Calculated properties

DFT-PBEsol predicts that SnTi₃O₈ in P2, no. 3 has an excess enthalpy over a mechanical mixture of Pbcn TiO₂ and Pbcn SnO₂ of 13.85 meV per atom.